DFT results

Compound	Functional	Remark	Result
P6222 NbGe2(0001) on Fm-3m CaSe(100)	r2SCAN+rVV10 with HSE06 band edges	this method failed a lab check: a barrier's change between two metals on one substrate	electron barrier height 1.10 eV; hole barrier height 1.74 eV
hexagonal Co(10-10) on top of cubic KMgF3(100)	r2SCAN+rVV10 with HSE06 band edges	this method failed a lab check: a barrier's change between two metals on one substrate	electron barrier height 4.22 eV; hole barrier height 5.57 eV
1L-MoTe2/In(101) interface	r2SCAN+rVV10 with HSE06 band edges	this method failed a lab check: a barrier's change between two contacts, against spectra	electron barrier height 0.373 eV; hole barrier height 1.00 eV
Cmcm YGe(001) on Fm-3m NaCl(100)	r2SCAN+rVV10 with HSE06 band edges	this method failed a lab check: a barrier's change between two metals on one substrate	electron barrier height 1.33 eV; hole barrier height 5.35 eV
tetragonal FePt(101) on top of TiO2(101) (P42/mnm)	r2SCAN+rVV10 with HSE06 band edges	this method failed a lab check: a barrier's change between two metals on one substrate	electron barrier height 0.533 eV; hole barrier height 2.84 eV
Lu contact to CdSe(000-1)	r2SCAN with HSE06 band edges	this method failed a lab check: a barrier's change between two contacts on one III–V crystal; this method failed a lab check: a barrier's change between two nitrides or other such compounds on Si or Ge	electron barrier height -0.130 eV; hole barrier height 1.55 eV
orthorhombic Nb2C(100) on top of rhombohedral BaGeF6(11-20), fit 2	r2SCAN+rVV10 with HSE06 band edges	this method failed a lab check: a barrier's change between two metals on one substrate	electron barrier height 0.804 eV; hole barrier height 7.75 eV
Rh(001) on WO3(−101) (monoclinic tungsten trioxide structure)	r2SCAN+rVV10 with HSE06 band edges	-	electron barrier height 0.0736 eV